DFT results

| crystal | symmetry | functional | remark | enthalpy of formation [eV atom⁻¹] |
|---|---|---|---|---|
| CrFeCoZn | F-43m | PET-OMat-S (machine-learned potential) | - | 0.21 |
| W3ZrSSe7 | P3m1 | PBE+D3(BJ) | - | -0.70 |
| Na2SrGeS4 | I-42m | r²SCAN | - | -1.36 |
| fluorite-type CrH2 | - | SevenNet-l3i5 (machine-learned potential) | not the ground state | 0.05 |